First-principles data

The etch step (*Ge)(*Si)GeF2 + HF(g) → (*Ge)GeF3 + *SiH (HF breaking the Ge-Si back bond; once the site has reacted with 1 F2) on Si0.5Ge0.5(100)-(2×1), with one F on each dimer atom (at the Ge that starts bonded to F at 1.72, F at 1.78, Si at 2.40 and Ge at 2.43 Å, whose 2.40 Å bond breaks, 1.22 nm² cell) was studied in rev-vdW-DF2//r²SCAN+rVV10 (remark: not checked against measurements; one random arrangement of the alloy), where its E_ads = E(surface + reactant) − E(surface) − E(reactant) equals -0.46 eV and its ΔE (separated reactants → product) equals -0.17 eV.